crystal  symmetry  functional  result
Sr3Cr2O6  I4/mmm, #139  r2SCAN+U  theoretical band gap 0.0 eV
NaCl-type SrTe  -  r2SCAN+rVV10  elastic constant C11 89.0 GPa; elastic constant C12 10.6 GPa; elastic constant C44 16.3 GPa
Li2ScCl5  Cmcm, #63  DFT (r2SCAN)  electron density-of-states effective mass 3.5 m_e; NC (300 K) 1.7e+20 cm⁻³; energy separation between the two lowest conduction bands 0.00 eV; hole effective mass mh* 2.0 m_e; mh* (DOS) 2.4 m_e; NV (300 K) 9.4e+19 cm⁻³
Nb2RhIrSn2  Pm, #6  r2SCAN shifted to the HSE06 gap  theoretical absorption onset relative to the band gap 0.42 eV; photon energy at which the direct absorption coefficient reaches 10 μm⁻¹ 1.99 eV; coefficient of direct absorption for 589 nm light 14 per μm; ideal PCE at 0.5 μm absorber thickness (direct transitions only) 20.8 %